First-principles data

At the r2SCAN level, the point defect S(F) in CaF2 (calcium difluoride) (Fm-3m, cubic) (1 of 32 replaced) shows a net spin moment of the cell of 1 μB and a largest spin moment on one atom of 0.609 μB. At the r2SCAN level, TiRuO4 (Cmmm) shows a net magnetic moment of 0.3 μB per atom.